With DFT (r2SCAN), we obtain for an O atom (bonded to 2 Ga; to 1 In and 2 Ga without the defect; 2.67 Å from the defect) at an O vacancy holding one H (charge -1; as H on metal; the missing O was bonded to 2 In and 1 Ga; nearest metals Ga at 1.6 Å, In at 2.4 Å, In at 2.5 Å, Ga at 3.2 Å and Ga at 3.4 Å) in In-Ga-O in the amorphous phase (In:Ga at. ratio 1:2) (remark: such values missed their lab check; a learned potential made the glass; metals trap two of the electrons, and in HSE06 such forms are almost never as stable as charge +1; includes a lasting rearrangement of the glass) a quadrupole coupling C_Q of ¹⁷O of -6.61 MHz and a field-gradient asymmetry η of 0.49.
Calculations on S on C's site next to a vacancy of C in 4H-SiC (P63mc) (4H polytype, charge +1, spin 1/2, on the hexagonal site of C and the quasi-cubic site of C, about Cs symmetry, nucleus: C with 4 Si at 1.87 to 2.01 Å, 3.46 Å from the atom with the most spin, mean of 2 alike) with r²SCAN on HSE06 geometries (remark: in a test radical the isotropic part was over 25% off the all-electron value) yield an isotropic ¹³C hyperfine coupling a of 38.7 MHz and an axial ¹³C hyperfine coupling b (A∥ = a + 2b) of 4.72 MHz.
Calculations on bulk rock salt (Fm-3m) GaN with LDA on r²SCAN+rVV10 geometries (remark: not checked against measurements) yield an energy relative to the bulk wurtzite (P63mc) phase of 872.5 meV per cation.
Calculations on Au on Al's site in α-Al2O3 (R-3c) (charge -1, spin 1/2, about C1 symmetry, nucleus: O with 3 Al at 1.81 to 1.93 Å and 1 Au at 2.05 Å, 2.05 Å from the atom with the most spin) with hybrid DFT (HSE06) (remark: the sign means little, as η is near 1) yield a quadrupole coupling eQVzz/h of ¹⁷O of -2.66 MHz and a field-gradient asymmetry η of 0.96.
Calculations on the band of the bend of OH bonded to two Hf (the 2nd highest in wavenumber of 5 such; 4 modes per cell) at the reacting site before the step O-H* + HfCl4 → O-HfCl3* + HCl on hydroxylated m-HfO2(001) with 7.6 bridging OH/nm² (in-plane cell area of 1.1 nm²) with DFT-PBEsol (remark: not checked against measurements) yield an infrared intensity (per cell, field normal to the surface) of 5.3 km/mol.
Calculations on a surface Si atom (bonded to 4 O, and to C of the adsorbate; 2.9 Å below the adsorbate-free surface's top heavy atom) beside intact adsorbed 1,3-dimethylimidazol-2-ylidene on non-crystalline SiO2 carrying 4.1 fluorine atoms per nm² of surface (coverage 0.69 × 10¹⁴ cm⁻²) with r²SCAN on r²SCAN+rVV10 geometries (remark: one small patch, and a learned potential made the glass; the surface is metastable, as it has a lower form) yield a Bader charge of Si (ground state) of 3.19 e and a Bader charge of Si (with the core hole, counting its charge) of 3.19 e.
Calculations on Y-doped antipolar orthorhombic Pbca Hf0.5Zr0.5O2 with 12.5% Y on the cation sites and 3.12% charge-compensating O vacancies on the O sites (+2% biaxial strain relative to the polar phase's (001) plane, lowest-energy orientation for this phase, one Hf14Zr14Y4O62 SQS cell) with r²SCAN+rVV10 yield a volume per cation site of 34.70 Å³ and a mean in-plane stress (positive if tensile) of 5.7 GPa.
Calculations on the reaction B-C + CH3OH → B-OCH3 + H-C of one molecule with one B-C bond in H-containing amorphous SiBCN (8 at.% H, simulated as Si28B24N54C8H10) (one representative reaction site, r(B–C) = 1.55 Å, first shell of attacked B: 2 N + 1 C, of leaving C: 2 B + 2 Si, at 99°, 111° and 118° from the C–B bond) with PBE0-D3(BJ) on r²SCAN+rVV10 geometries (remark: the same calculation in r2SCAN+rVV10 missed its lab check on reaction energies; the glass is a bond-switching model; this glass's gap and easiest reactions may be those of defects) yield a reaction energy (from the free gas and the empty glass, negative if favourable) of -0.03 eV.
Calculations on cerium-site lead in ceria (CeO2) (with the pure elements as reservoirs) with hybrid DFT (HSE06) (remark: a hybrid suits this metal reservoir poorly; not checked against measurements) yield a formation energy with Fermi level in mid gap of 10.05 eV, a most stable charge with Fermi level in mid gap of 0.00 e, a formation energy with Fermi level at valence band top (charge +3) of 6.48 eV, a formation energy with Fermi level at valence band top (charge +2) of 7.27 eV, a formation energy with Fermi level at valence band top (charge 0) of 10.05 eV and a formation energy with Fermi level at valence band top (charge -2) of 14.24 eV.
With optB88-vdW//rev-vdW-DF2, we obtain for the reaction NiO(tmeda)* → NiO* + tmeda* on Ni(111) (tmeda: tetramethylethylenediamine) (remark: this method puts whole depositions too far uphill) a reaction energy (each species adsorbed separately) of 1.14 eV.
With LAK on r²SCAN geometries, we obtain for an H atom (of a hydroxyl; nearest O at 1.005 and 1.62 Å; its O has In at 2.08 Å (which has 6 O), In at 2.13 Å (6 O), Zn at 2.15 Å (5 O)) at interstitial H (charge +1; as a hydroxyl; nearest metals In at 2.5 Å, Ga at 2.5 Å, In at 2.6 Å, In at 2.7 Å and Zn at 2.8 Å) in In-Ga-Zn oxide (amorphous, 3:1:2 metal atomic ratio) (remark: such values missed their lab check, which had only other elements; a learned potential made the glass) a quadrupole coupling C_Q of ²H of 0.177 MHz and a field-gradient asymmetry η of 0.03.
With LAK ΔSCF on r²SCAN geometries, we obtain for the O atom (of those within 4 Å) whose 1s level changes most at an O vacancy holding two H (charge 0) in amorphous In-Zn oxide (In:Zn = 5:1) (remark: not checked against measurements; a learned potential made the glass; some sites aren't minima in HSE06; some sites include a lasting rearrangement of the glass) a core-level O 1s binding-energy shift (relative to its element's mean in the defect-free film, mean over 8 sites) of -0.12 eV, a core-level O 1s binding-energy shift (relative to its element's mean in the defect-free film, lowest of 8 sites) of -0.84 eV, a core-level O 1s binding-energy shift (relative to its element's mean in the defect-free film, highest of 8 sites) of 0.28 eV, a scatter (1σ) of the core-level O 1s binding-energy shift (over 8 sites) of 0.36 eV, a core-level O 1s binding-energy shift (relative to its element's mean in the defect-free film, mean over the 3 sites where it's bonded to 3 In and 1 Zn) of -0.20 eV and a core-level O 1s binding-energy shift (relative to its element's mean in the defect-free film, mean over the 4 sites where it's bonded to 4 In) of 0.11 eV.
Calculations on a defect pair of titanium at the hafnium position and a hydrogen interstitial defect (Ti_Hf–H_i) in hafnon (hafnium silicate) (charge state 0, C1 symmetry) with PBEsol at r²SCAN's lattice yield a bond length H-O (at the defect) of 1.006 Å and a distance H···O (to the nearest acceptor that the defect's H faces) of 1.975 Å.
Calculations on an O vacancy with added H and F near the interface of GeO2 on Ge(001) (0.4 Å from interface 1 on the amorphous GeO2 side) with hybrid DFT (HSE06) (remark: one site in one model; this method missed its lab check) yield an isotropic Ge-73 hyperfine coupling of the atom with the most spin (charge state +1) of -221.6 MHz.
With PBEsol (partly with r²SCAN force constants) + T-matrix and Boltzmann transport, we obtain for nickel at the gallium position (Ni_Ga) in alpha-gallium oxide (1 × 10^20 defects per cm^3, each with charge -1 and 2 unpaired electrons, no phonon scattering by free carriers) (remark: the same calculation in r2SCAN missed its lab check on dopants that give free carriers; leaves out scattering by the defect's spin or reorientation) a mean phonon-defect scattering rate from the mass change alone (1.5 THz) of 0.0071 ns⁻¹, a mean phonon-defect scattering rate from the mass change alone (2 THz) of 0.025 ns⁻¹, a mean phonon-defect scattering rate from the mass change alone (3 THz) of 0.18 ns⁻¹, a mean phonon-defect scattering rate from the mass change alone (4 THz) of 1.3 ns⁻¹, a mean phonon-defect scattering rate from the mass change alone (6 THz) of 2.8 ns⁻¹ and a mean phonon-defect scattering rate from the mass change alone (8 THz) of 3.8 ns⁻¹.
Calculations on La on Zr's site next to Y on Zr's site in monoclinic ZrO2 (P21/c) (charge -1, spin 1/2, about C1 symmetry, nucleus: O with 1 Zr at 2.08 Å, 1 O at 2.14 Å, 1 Y at 2.17 Å and 1 La at 2.31 Å, with the most spin) with DD-PBE0 on HSE06 geometries (remark: this charge is never the stable one) yield an isotropic ¹⁷O hyperfine coupling a of -49.9 MHz, an axial ¹⁷O hyperfine coupling b (A∥ = a + 2b) of -86.2 MHz, a quadrupole coupling eQVzz/h of ¹⁷O of -9.31 MHz and a net spin on the atom (in its Voronoi cell) of 0.528 electrons.